DFT results

Compound & Space group & Functional & per-atom electron population of the occupied K(3p) states & Centre of gravity of the occupied K 3p states with respect to the top of the valence band [eV] & per-atom electron population of the occupied Pu(6d) states & Centre of gravity of the occupied Pu 6d states with respect to the top of the valence band [eV] & per-atom electron population of the occupied Pu(5f) states & Centre of gravity of the occupied Pu 5f states with respect to the top of the valence band [eV] \\
\hline
Pu$_3$MgK$_2$O$_{12}$ & #2 & r2SCAN+U & 6.0 & -12.61 & 1.6 & -3.65 & 4.7 & -2.16 \\